V2S3 (10-11) surface (space group R-3c), slab thickness = 4.6 Å / PBEsol / net magnetic moment 0.2 μB/atom
Bi2O2Te (space group I4/mmm), iodine-on-tellurium substitution, substituted fraction x = 1/5 / r2SCAN / theoretical widest gap near the Fermi level 0.450 eV / theoretical gap between filled and empty levels 0.000 eV
Li2SnF6 (001) surface (space group P4_2/mnm), slab thickness = 9.2 Å / HSE06 / theoretical band gap 7.9 eV
In3GaSbAs3 (space group Pm) / PBEsol / volume 28 Å³/atom